Calculated properties

Calculations on vaesite (NiS2) with r2SCAN yield a D_calc of 4.42 g/cc, an energy relative to competing phases of -52 meV/atom and a cohesive energy of 3.95 eV per atom. Measurements on it find a density of 4.435 g/cm³ (300 K). Calculations on rhombohedral ZnGa2SnO6 (#146) with r2SCAN yield a D_calc of 6.65 g/cc, an energy relative to competing phases of 88 meV/atom and a cohesive energy of 4.59 eV per atom.